## orthorhombic GaAl$_{4}$PAs$_{4}$ [Imm2]
DFT-HSE06 results
lattice constant a: 3.990 Å
lattice constant b: 19.94 Å
lattice constant c: 5.636 Å
density: 3.765 g/cm³
mean distance to the nearest neighbour: 2.424 Å
shortest distance between two atoms: 2.375 Å

## RbSbTe2 [R3m]
HISS results
electron effective mass: 0.16 electron masses

## Pd5Ni [R32]
MEAM (force field) results
shear modulus (Hill average): 54.65 GPa
Young's modulus (Hill average): 149.7 GPa
elastic constant C11: 280.7 GPa
elastic constant C12: 166.5 GPa
elastic constant C13: 133.2 GPa
elastic constant C33: 290.5 GPa

## WRh$_{8}$, slab cut parallel to the (110) plane, thickness ≈ 11 Å, indexed as {100} in the underlying cubic cell, Pd substituted for the outermost Rh
DFT-HSE06 results
calculated band gap: 0.00 eV